Simulation summary

| compound | space group | system | theory | calculated band gap [eV] |
|---|---|---|---|---|
| GaInPd2Ca (100) surface | P4/nmm, No. 129 | film thickness 6.5 Å | DFT-HSE06 | 0.00 |